Calculated properties

Q: What does r²SCAN-L give for ZrSnBr8 (P2) (remark: doubtful)?
A: The hole effective mass (harmonic mean over directions) is 2.585 m0.